Simulation summary

With DFT-PBEsol, we obtain for the Hf-Ti-Ga-Al compound HfTiGa4Al6 (I-42m, tetragonal) (remark: doubtful: the cell and its end members may not have kept one structure) an energy of mixing from HfGa2Al3 and TiGa2Al3 in the P-4m2 structure of 5.652 meV/atom.